DFT results

An O atom (bonded to 2 In and 1 Ga; 2.78 Å from the defect) at an O vacancy holding one H (charge -1; as H on metal; the missing O was bonded to 3 In and 1 Ga; nearest metals Zn at 1.4 Å, In at 1.8 Å, In at 2.3 Å, Ga at 3.0 Å and Ga at 3.5 Å) in low-density non-crystalline InGaZnO4 (mass density 5.53 g/cm³) was studied in r²SCAN (remark: such values missed their lab check; a learned potential made the glass; metals trap two of the electrons, and in HSE06 such forms are almost never as stable as charge +1; includes a lasting rearrangement of the glass; the sign means little, as η is near 1), where its quadrupole coupling C_Q of ¹⁷O equals -4.62 MHz and its field-gradient asymmetry η equals 0.90.